{"formula": "(010) Ga2AsSb surface", "sg": "Pmc21, no. 26", "case": "t_film = 7.3 Å", "xc": "DFT-PBE", "average nearest-neighbour interatomic distance [Å]": 2.549, "film thickness measured between the outermost atomic centers [Å]": 5.433, "minimum interatomic distance [Å]": 2.512}
{"formula": "(001) Al3Ag surface", "sg": "C2/m, no. 12", "case": "t_film = 9.6 Å", "xc": "DFT-PBEsol", "average nearest-neighbour interatomic distance [Å]": 2.718, "film thickness measured between the outermost atomic centers [Å]": 8.370, "minimum interatomic distance [Å]": 2.661}